When a surface Co atom (bonded to 9 Co, and to Si of the adsorbate; level with the adsorbate-free surface's top heavy atom) beside the adsorbed product of the step SiH3(NiPr2) → SiH3* + NiPr2* on bare (0001)-oriented cobalt surface (coverage 1.19 per nm²) is calculated with r2SCAN on r2SCAN+rVV10 geometries (remark: the product may have lower forms), the Bader charge on Co in the ground state is -0.21 e, the Bader charge on Co in the core-hole state, including the charge of the hole is -0.26 e, the local spin moment m_s(Co) in the ground state is 1.58 Bohr magnetons and the m_spin at the Co site (core hole present) is 0.36 Bohr magnetons.